{"formula": "gas-phase reaction AlMeCl2(PMe3) → AlMeCl2 + PMe3", "xc": "r2SCAN-D4//PBE0-D3(BJ)", "remark": "this method missed its lab check", "bond strength as the dissociation enthalpy at T = 298 K [kJ mol⁻¹]": 131.1}
{"formula": "I loss from SiI₃OC(CH₃)(CHC(CH₃)(O))* to give SiI₂OC(CH₃)(CHC(CH₃)(O))* + I* on RhSi(011) (MnP-type, Si-terminated, axis convention b < a < c)", "xc": "optB88-vdW//rev-vdW-DF2", "remark": "the same calculation in rev-vdW-DF2 missed its lab check; a lower, chelated state may have been missed", "activation energy from the adsorbed reactant [eV]": 0.26}
{"formula": "parallel bilayer of GaS on H-MoTe2 sliding from AbA BccB to AbA CaaC stacking", "case": "stacking listed bottom to top, anions in uppercase, layers strained to a common in-plane lattice constant", "xc": "r2SCAN+rVV10", "remark": "not checked against measurements; the shear stress is rough", "peak interlayer shear stress (out of AbA BccB stacking) [MPa]": 384}
{"formula": "a-In–Ga–Zn–O with cation ratio In:Ga:Zn = 5:1:3", "case": "In atom (with a share of the trapped electrons; neighbours O at 2.10, 2.21, 2.27, 2.30 and 2.36 Å; nearest metal In at 2.75 Å; 2.64 Å from the defect) at interstitial H (charge -1; as a hydroxyl; nearest metals Zn at 2.6 Å, In at 2.6 Å, Zn at 3.0 Å, In at 3.0 Å and In at 3.2 Å)", "xc": "LAK ΔSCF on r2SCAN geometries", "remark": "not checked against measurements; a learned potential made the glass; it may ionize in a larger cell; metals trap two of the electrons, and in HSE06 such forms are almost never as stable as charge +1; includes a lasting rearrangement of the glass; without the cell's charged background, about 0.2 eV higher per unit of positive charge", "indium 3d core-level binding energy minus its mean value in the film without defects [eV]": -0.51}
{"formula": "gaseous CrO2Br", "case": "name: bromodioxochromium", "xc": "ωB97M-V//ωB97X-D3(BJ)", "remark": "a ground state's spin is unsure; spin-contaminated", "ΔE for cation relaxation from the neutral equilibrium structure [eV]": -0.38}
{"formula": "gaseous FeI(CO)", "case": "name: carbonyliodoiron", "xc": "binary-encounter-Bethe (BEB) theory on Hartree-Fock orbitals with an ωB97M-V threshold", "remark": "not checked against measurements; Hartree-Fock's electronic state may differ from DFT's", "peak electron-impact TICS [Å²]": 10.6, "electron energy at the ionization cross section maximum [eV]": 68}
{"formula": "polar orthorhombic (Pca21) HfO₂ with In on 6.25% of the cation sites and Nb on 6.25% of the cation sites", "case": "fully relaxed, single Hf₂₈In₂Nb₂O₆₄ SQS", "xc": "GGA-PBEsol", "mean static dielectric constant at fixed strain": 23.3, "ε11^S (static, a = long axis)": 20.7, "ε22^S (static)": 25.7, "static dielectric constant along the polar c axis at fixed strain": 23.3}
{"formula": "monoclinic HfO2(010) between TiN(001) electrodes", "case": "Ti atom (bonded to 5 N at 2.01 to 2.24 Å and 1 O at 2.19 Å; in the electrode's outer plane) in a stack", "xc": "r2SCAN ΔSCF", "remark": "atoms' shifts narrowly missed their lab check; one small model of the interface; the stack has a lower, rebuilt form", "Ti 2p3/2 CEBE (zero at EF, scale calibrated to one measured line) [eV]": 455.14, "Ti 2p core-level shift (CLS) with respect to the mean line inside the electrode [eV]": 0.05}
{"formula": "a (001) superlattice of perovskite SrTiO3 and CaZrO3", "case": "1 and 1 cation planes in turn, stress-free, space group Pc, pseudocubic axes a ≤ b", "xc": "LDA", "remark": "not checked against measurements; omits the quantum motion that keeps real SrTiO3 non-polar", "mean polar off-centring of titanium along the a axis [Å]": 0.109, "average polar displacement of Ti along b [Å]": 0.109, "c component of the average Ti polar displacement [Å]": 0.099}
{"formula": "CF4 adsorbed on bare α-Al2O3(0001)", "case": "coverage 0.73 per nm², intact", "xc": "ωB97M-V//r2SCAN+rVV10", "remark": "not checked against measurements", "adsorption energy (negative if bound) [eV]": -0.42}
{"formula": "gas-phase dissociative ionization e⁻ + Hf(OMe)4 → Hf(OMe)3⁺ + OCH3 + 2 e⁻", "xc": "ωB97M-V//ωB97X-D3(BJ)", "remark": "not checked against measurements", "thermochemical reaction threshold ΔE(0 K) [eV]": 11.02}
{"formula": "hydrogen interstitial (H_i) in amorphous In-Ga oxide with In:Ga = 3:1", "case": "sample mean", "xc": "HISS", "remark": "a learned potential made the glass; not checked against measurements; some of its traps are shallow in r2SCAN, and may ionise in a larger cell", "Ec − E(+1/-1), lowest-energy site for each charge state [eV]": -0.49}